PET-MAD-S 1.6 (machine-learned potential) gives a freestanding sheet of SSe₃SnZr a formation energy from the elements of -0.99 eV atom⁻¹. AM05 predicts that GaInS₃ in Cc, no. 9 (remark: doubtful: it includes the strain energy of another functional's geometry) has a formation energy from the elements of -0.57 eV atom⁻¹. PET-OMat-S (machine-learned potential) predicts that L12 Fe₃Ni has a formation energy from the elements of 0.05 eV atom⁻¹. RPBE gives a freestanding sheet of Bi₂GaS₆Sb (remark: doubtful: it includes the strain energy of another functional's geometry) a formation energy from the elements of -0.25 eV atom⁻¹. DFT (LDA) predicts that a freestanding sheet of Cl₃Ni₃P₃Te in R3, no. 146 (thickness 1 layer) (remark: doubtful: it includes the strain energy of another functional's geometry) has a formation energy from the elements of -0.20 eV atom⁻¹. SevenNet-0 (machine-learned potential) predicts that Bi₄BrI₃O₄ in Pm, no. 6 (remark: doubtful: it relaxed to a cell whose proportions differ from the given one's by over 8%) has a formation energy from the elements of -1.00 eV atom⁻¹. PBE+D3(BJ) predicts that S₂SeTeTi₂ in P3m1, no. 156 has a formation energy from the elements of -1.05 eV atom⁻¹. DFT-r2SCAN gives alpha-cristobalite SiO2 in P41212 (remark: doubtful: it includes the strain energy of another functional's geometry) a formation energy from the elements of -3.05 eV atom⁻¹. When SiO2 (P41212) is measured, the formation enthalpy is -909 kJ/mol (α-cristobalite, 298 K). PBE+D3(BJ) gives a freestanding sheet of Ga₃In₃Se₅Te in Cm, no. 8 (thickness 1 layer) a formation energy from the elements of -0.40 eV atom⁻¹. DFT-PBE predicts that RbH2PO4 in P21/m has a formation energy from the elements of -1.82 eV atom⁻¹. Measurements on RbH2PO4 (I-42d) find a formation enthalpy of -2.0248 eV/atom (298 K). DFT-PBEsol predicts that a freestanding sheet of Mo₃Se₄Te₂ has a formation energy from the elements of -0.56 eV atom⁻¹. rev-vdW-DF2 gives a sheet of MoReSe4 in Cm (1 layer) a formation energy from the elements of -0.33 eV atom⁻¹. DFT-PBE predicts that CdHf₂ in I4/mmm, no. 139 has a formation energy from the elements of -0.08 eV atom⁻¹. DFT-PBE gives GaSb in Pa3̄, no. 205 a formation energy from the elements of -0.07 eV atom⁻¹. Experimentally, GaSb (F-43m) has a formation enthalpy of -41.8 kJ/mol (298 K). DFT-PBE predicts that As₂Fe₂Sr in I4/mmm, no. 139 (remark: doubtful) has a formation energy from the elements of -0.51 eV atom⁻¹. DFT-r2SCAN gives chalcopyrite InLiSe₂ a formation energy from the elements of -1.05 eV atom⁻¹.